Computed values

compound; space group; theory; result; experimental value
hexagonal rubidium potassium scandium sulfide RbKSc2S4; P-6m2, #187; hybrid DFT (HSE06); computed band gap E_g 2.84 eV; -
BaPb3Ti4O12; Pmm2; DFT (r2SCAN); "m_e* (DOS) 2.8 m_e; N_C (300 K) 1.1e+20 cm⁻³; energy offset of the second conduction band from the first 0.37 eV; effective mass of holes 0.94 m_e; DOS effective mass m*_DOS (holes) 1.1 m_e; N_V (300 K) 3e+19 cm⁻³"; -
triclinic Cs2GeO13P4; P-1, #2; DFT (r2SCAN); "shear modulus μ 20.6 GPa; Young's modulus (Y) 51.1 GPa; Poisson's ratio 0.24; crystal density 3.61 g/cm3; hydrostatic bulk modulus 29.2 GPa; universal anisotropy factor A_U 2.4"; density 3.66 g/cm³ (triclinic, single crystal, 298 K, calculated from X-ray cell, single-crystal X-ray diffraction)
monoclinic BrNTl; P21/c, #14; r2SCAN+rVV10; "Tl 6s orbital occupancy per atom 1.9; centroid of the occupied Tl 6s PDOS (E_VBM = 0) -3.54 eV; Tl 6p orbital occupancy per atom 0.7; centroid of the occupied Tl 6p PDOS (E_VBM = 0) -1.89 eV; N 2p orbital occupancy per atom 3.0; centroid of the occupied N 2p PDOS (E_VBM = 0) -6.47 eV"; -